Computed values

* TlTe2 (space group I4/mmm): r2SCAN+rVV10 width of the clear window above the lowest plasmon 0.00 eV, width of the hyperbolic range of photon energy 2.48 eV, chroma C* 18, lightness L* 87, redness a* -6, yellowness b* 17
* CuAuAl₄ (space group I4₁/amd): r2SCAN width of the clear window above the lowest plasmon 0.00 eV, width of the hyperbolic range of photon energy 0.00 eV, chroma C* 27, lightness L* 62, redness a* 16, yellowness b* -22